{"formula": "Sc2SnAs", "sg": "R-3m", "xc": "r2SCAN", "volume [Å³ per atom]": 22.7}
{"formula": "ZnAs (zinc monoarsenide)", "sg": "Pbca", "case": "at 16 GPa", "xc": "BLYP+D3", "remark": "doubtful", "calculated direct gap Eg,dir [eV]": 1.315}
{"formula": "CrAu3", "sg": "Pm-3m", "xc": "LDA", "magnetization M [Bohr magnetons per atom]": 1.12}
{"formula": "TaIrRhNi", "sg": "Pmmm", "xc": "SevenNet-l3i5 (machine-learned potential)", "VRH shear modulus G [GPa]": 74.27, "Hill-averaged Young's modulus [GPa]": 203.4, "Poisson's ratio (Voigt–Reuss–Hill average)": 0.369, "polycrystalline longitudinal sound velocity [km/s]": 4.798, "transverse acoustic velocity vT in polycrystalline form [km/s]": 2.186, "θD^el [K]": 302.4}
{"formula": "AgPbBr3", "sg": "P1", "xc": "r2SCAN", "calculated Eg [eV]": 2.69}
{"formula": "CsLiSnF6", "sg": "P312", "xc": "SevenNet-0 (machine-learned potential)", "elastic tensor component C44 [GPa]": 9.80, "Poisson's ratio (Voigt–Reuss–Hill average)": 0.303, "polycrystalline longitudinal sound velocity [km/s]": 3.097, "transverse acoustic velocity vT in polycrystalline form [km/s]": 1.648, "θD^el [K]": 205.1}
{"formula": "V4MoC4", "sg": "I4/m", "xc": "PET-OMAD-S (machine-learned potential)", "formation energy from the elements [eV per atom]": -0.55}
{"formula": "Zr5TiSn2", "sg": "I4/mmm", "case": "+4.5% shear strain between [001] and [110]", "xc": "HSE12s", "calculated Eg [eV]": 0.00}